First-principles data

Crystal	Space group	System	Method	Result
β-Si3N4	#176	substitutional silver on the silicon site	r2SCAN	Q_Bader(Ag), q = +1 1.00 e; Q_Bader(Ag), q = -2 0.74 e; Q_Bader(Ag), q = -3 0.48 e
Ge	-	silver at a substitutional site	r2SCAN	Q_Bader(Ag), q = +1 -0.19 e; Q_Bader(Ag), q = 0 -0.23 e; Q_Bader(Ag), q = -1 -0.29 e; Q_Bader(Ag), q = -2 -0.31 e